DFT results

FeRu2(CO)6Cl6·8H2O in P-1, no. 2 by r²SCAN+U+rVV10 => site-projected magnetic moment of Fe 3.51 μB
Sc11Pd4Au9 in Cmmm by r2SCAN => DOS(EF) 0.61 per eV per atom